Simulation summary

With r2SCAN+rVV10, we obtain for BL HfNBr (SG #59) (remark: this method failed a lab check: normal stiffness) a normal stiffness of 37.3 GPa/nm.